Calculated properties

As2 Ba1 Ca2 (Cmc21)
functional: MACE-MPA-0 (machine-learned potential)
average volume per atom: 31.4 Å³ per atom

Ag3 Au2 Ni3 Sn4 (P2/m)
functional: DFT (PBE)
D_calc: 10.36 g cm⁻³
mean nearest-neighbour distance: 2.671 Å
unit cell dimension a: 6.326 Å
b-axis lattice constant: 4.224 Å
cell length c: 8.410 Å
lattice angle β of the conventional cell: 102.5 deg

Hg3 Se8 Zn5 (P3m1)
functional: Stillinger-Weber (force field)
minimum optical phonon frequency ω_min at the Γ point (imaginary modes negative): 19.87 1/cm

Hf1 O6 Pb1 Sr1 Zr1 (F-43m)
functional: WC
average volume per atom: 14.1 Å³ per atom

Ge1 Mg1 O6 Sn2 (R3)
functional: DFT (PBE)
conduction-band effective mass: 0.82 m0

As1 Ga1 In1 Sb1 (P3m1)
functional: hybrid DFT (HSE06)
computed band gap: 0.38 eV

Mo1 O6 W1 (P4mm), (110)-plane biaxial strain: +2.4%
functional: HSE06@PBE
remark: doubtful: the cells may differ in a second way, such as a distortion that only some of them made, so their differences needn't come from the stated change
computed band gap: 1.36 eV

Co3NiSi4 (R3), +3% uniaxial strain along [1-100], other dimensions held
functional: DFT (PBE)
mean nearest-neighbour distance: 2.340 Å
shortest Si–neighbor distance in the first coordination shell: 2.326 Å
longest center-to-vertex distance in the Si coordination polyhedron: 2.837 Å

Mo1 N2 Nb1 (P-3m1), uniaxially strained by -1% along [0001]
functional: DFT (PBE)
DOS near EF (about ±0.2 eV): 0.400 states/eV per atom
ΔE vs. the undeformed cell: 2.375 meV/atom
uniaxial normal stress (compression negative): -6.955 GPa

Cd1 Hg1 Mg2 Te4 (Cm), (010)-plane biaxial strain: +2%
functional: HSE06@PBE
computed min. direct gap: 1.428 eV

Cd1 Mg1 Se1 Te1 (P4/mmm), in the unit cell of HgMgSeTe
functional: DFT (LDA)
DOS near EF (about ±0.2 eV): 0.158 states/eV per atom
average Fermi velocity: 6.002 10⁵ m/s

Al1 As3 Ga2 (Cm)
functional: PBE0@PBE
computed min. direct gap: 1.979 eV

Ge3 N8 Zr3 (C2), (100)-plane biaxial strain: -0.5%
functional: SevenNet-l3i5 (machine-learned potential)
ΔE vs. the undeformed cell: 0.349 meV/atom
average in-plane stress (tensile positive): -0.848 GPa

Cu2NiSb (Fm-3m)
functional: optB88-vdW
formation energy: 0.17 eV per atom

Cl1 Mg1 P1 V1 (P4/mmm), (001)-plane biaxial strain: -1.5%
functional: DFT (PBE)
remark: doubtful: differences from other cells or methods may come from unequal k-meshes, smearings or other settings
maximum local spin moment: 2.379 Bohr magnetons

P3 Sc2 Tl1 (P-6m2), P = 5 GPa
functional: LDA (VWN)
remark: doubtful
DOS near EF (about ±0.2 eV): 0.288 states/eV per atom